Simulation summary

According to LAK ΔSCF on r2SCAN geometries, amorphous InZnO_x (In/Zn = 1/2) (quenched structure 4, no defects) (remark: such values missed their lab check; a learned potential made the glass) has a shift in mean XPS binding energy difference (O 1s − In 3d), referenced to crystalline In2O3 of -0.09 eV and a shift in mean XPS binding energy difference (O 1s − Zn 2p), referenced to crystalline ZnO of -0.44 eV.